DFT results

With r2SCAN+rVV10, we obtain for tetragonal Zn₃P₂(100)/half-Heusler TmNiSb(110) a work per unit area to separate the interface into two free surfaces of 1.79 J/m2, a shortest film–substrate distance of 2.29 angstrom and a dipole potential step across the interface of 1.06 eV.

Calculations on orthorhombic SrNbO₃(100)/orthorhombic Ag₂SeO₄(011) with r2SCAN+rVV10 (remark: this method failed a lab check: work of separation) yield a work per unit area to separate the interface into two free surfaces of 3.94 J/m2.

Calculations on trigonal Te(101̄0)/defect chalcopyrite ZnIn₂Se₄(001) with r2SCAN+rVV10 yield a work per unit area to separate the interface into two free surfaces of 0.50 J/m2, a shortest film–substrate distance of 2.85 angstrom and a dipole potential step across the interface of -0.40 eV.

Calculations on hexagonal Ti(101̄1)/hexagonal MoS₂(0001) with r2SCAN+rVV10 (remark: this method failed a lab check: work of separation) yield a work per unit area to separate the interface into two free surfaces of 2.64 J/m2.